At the HSE06 level, the O_C–Fᵢ complex in 4H-silicon carbide in P6₃mc, no. 186 (4H polytype, charge 0, spin 1/2, on the quasi-cubic site of C, about Cs symmetry, nucleus: C with 4 Si at 1.87 to 1.89 Å, 4.46 Å from the atom with the most spin, mean of 2 alike) shows a smallest-magnitude principal value of the ¹³C hyperfine tensor of 32.4 MHz, an intermediate-magnitude principal value of the ¹³C hyperfine tensor of 32.5 MHz, a largest-magnitude principal value of the ¹³C hyperfine tensor of 35.7 MHz and a core contribution to A_iso(¹³C) of -0.20 MHz. According to HSE06, the Ti_C defect in carbon in Fd3̄m, no. 227 (charge -1, spin 1/2, about D2d symmetry, nucleus: C with 4 C at 1.54 to 1.56 Å, 2.96 Å from the atom with the most spin, mean of 4 alike) has a smallest-magnitude principal value of the ¹³C hyperfine tensor of -0.28 MHz, an intermediate-magnitude principal value of the ¹³C hyperfine tensor of -2.06 MHz, a largest-magnitude principal value of the ¹³C hyperfine tensor of -2.07 MHz and a core contribution to A_iso(¹³C) of 0.15 MHz.